r2SCAN+rVV10 gives a polar o-phase (Pca21) Hf0.5Zr0.5O2 (111) film with 8 layers of metal ions and vacuum on both sides (spontaneous polarization along c, Hf/Zr/Hf/Zr plane sequence, top and bottom surfaces each with 4 H2O added per 45 Å²) (remark: not checked against measurements) a Δd_1,2/d_bulk (cation layers counted from the positive-polarization face) of 0.9 %, a Δd_2,3/d_bulk (cation layers counted from the positive-polarization face) of 0.6 %, a Δd_3,4/d_bulk (cation layers counted from the positive-polarization face) of 0.6 %, a Δd_4,5/d_bulk (cation layers counted from the positive-polarization face) of 0.6 %, a Δd_5,6/d_bulk (cation layers counted from the positive-polarization face) of 0.7 % and a Δd_6,7/d_bulk (cation layers counted from the positive-polarization face) of 0.6 %.

r2SCAN+rVV10 gives a free-standing (111) film of 3 cation layers cut from polar orthorhombic (Pca21) HfO2 (polar axis c, with 1 × (OH⁻ added on the positive face and H⁺ added on the negative face) per 45 Å² cell) (remark: not checked against measurements) a Δd_1,2/d_bulk (cation layers counted from the positive-polarization face) of 0.5 % and a Δd_2,3/d_bulk (cation layers counted from the positive-polarization face) of -0.6 %.

r2SCAN+rVV10 gives a polar o-phase (Pca21) ZrO2 (111) film with 3 layers of metal ions and vacuum on both sides (bare slab, polar direction along c) (remark: this method missed its lab check) a Δd_1,2/d_bulk (cation layers counted from the positive-polarization face) of -1.1 % and a Δd_2,3/d_bulk (cation layers counted from the positive-polarization face) of 0.0 %.